Simulation summary

We ran PBEsol on the (010) surface plane of HgCd4Te5 [Cm] (9.2 Å film) and found that its ionization energy is 5.2 eV.
When In3AlSb4 [C2/m] is calculated with PBEsol, the length of lattice vector a is 14.21 Å, the b is 4.178 Å, the c is 7.189 Å, the crystal density is 6.767 g/cm^3, the mean nearest-neighbour distance is 2.911 Å and the conventional unit cell angle β is 99.32 deg.
We ran HSE06 on Y2ZnGa3 [P3m1] and found that its electronic DOS in a window of about ±0.4 eV centered on the Fermi energy is 0.390 states/eV per atom.
We ran HSE06 on the (110) surface plane of SnAg4Au4 [I4/mmm] (18.9 Å film) (remark: doubtful) and found that its electronic DOS in a window of about ±0.2 eV centered on the Fermi energy is 0.238 states/eV per atom.
When the (11-20) surface plane of AlInAs2 [P3m1] (8.3 Å film) is calculated with r2SCAN, the surface formation energy is 0.6 J/m^2.
We ran HISS on P(As) (next to 3 Al and 1 In) in Al4In2As3Sb3 [P1] (1 in 6) and found that its calculated maximum gap around the Fermi energy is 1.398 eV and its calculated gap between the highest occupied and lowest unoccupied levels is 1.398 eV.
When Nb(Sc) (13-fold site) in Au2CoSc3 [P4/mmm] (1 in 12) is calculated with r2SCAN (remark: doubtful: two programs disagree under PBEsol), the net spin magnetization integrated over the cell is 2.91 μ_B.
We ran HSE06 on Bi2UO6 [P-3m1] and found that its length of lattice vector a is 3.866 Å, its c is 9.543 Å, its crystal density is 10.11 g/cm^3, its mean nearest-neighbour distance is 2.176 Å and its minimum nearest-neighbour distance is 1.994 Å.
When HfTeSCl2 [Cm] is calculated with r2SCAN (remark: doubtful: it includes the strain energy of another functional's geometry), the E_form is -1.4 eV/atom.
When V(S)× in shandite-type Tl2Pd3S2 (28-atom cell, from the pure elements) is calculated with HSE06 (remark: doubtful: it includes the strain energy of another functional's geometry), the energy of formation is 2.1 eV.
We ran r2SCAN on the (010) surface plane of AlLa2Si [Pmc21] (12.1 Å film) and found that its electron work function is 3.3 eV.
We ran PBEsol on RbKCs2As6 [Fmm2] and found that its highest zone-center phonon frequency of the computed cell is 283.5 cm^-1.
We ran PBEsol+D3(BJ) on Sb substituting for P in HgAsP [R3m] (1 in 16) (remark: doubtful: it includes the strain energy of another functional's geometry) and found that its energy of substitution is -1.0 eV.
When Zn3MgC4N8 [C2] is calculated with PET-OMat-S (machine-learned potential), the bulk modulus B is 67 GPa.
When an isolated sheet of Sn2SSe [Pmc21] (4 layers) is calculated with rev-vdW-DF2, the calculated band gap E_g is 0.6 eV.
We ran r2SCAN on Bi(Hf) (site 3 of 3) in TiHf5N6 [P-6m2] (1 in 20) and found that its length of lattice vector a is 3.130 Å, its c is 16.24 Å, its ⟨d_NN⟩ (dopant site, 6-fold coordination) is 2.432 Å and its relative change in volume per atom is 1.690 %.
We ran HSE06 on the (010) surface plane of Al2GaPSb2 [Cm] (8.4 Å film) and found that its calculated band gap E_g is 1.5 eV.
We ran PET-OMAD-S (machine-learned potential) on Zn2SiGeP4 [Pm] and found that its atomic volume is 19 A^3/atom.
We ran r2SCAN+rVV10 on the (0001) surface plane of AuCo2Sc4 [R-3m] (7.1 Å film) and found that its surface formation energy is 1.4 J/m^2.
We ran HSE06 on the (010) surface of La3RuTe [C2/m] (4.3 Å film) (remark: doubtful: it includes the strain energy of another functional's geometry) and found that its surface formation energy is 0.7 J/m^2.
We ran PET-OMat-S (machine-learned potential) on a neutral Se-on-Mo antisite (site 1 of 3) in NbMo3S2Se6 [Cm] (24-atom cell, from the pure elements) (remark: doubtful: it includes the strain energy of another functional's geometry) and found that its energy of formation is 4.9 eV.
When Mg3SiO [Imma] is calculated with MACE-MPA-0 (machine-learned potential) (remark: doubtful), the E_form is -1.0 eV/atom.
We ran r2SCAN on Sc(Zn)× in Zn3CuSc3Si2 [P31m] (27-atom cell) and found that its average outward displacement of the defect's nearest neighbors is 0.057 Å and its largest atomic shift in the host crystal is 0.100 Å.
When a neutral Ni-on-Ti antisite in MgTiNi [P4/nmm] (24-atom cell, from the pure elements) is calculated with PBEsol, the energy of formation is 0.7 eV.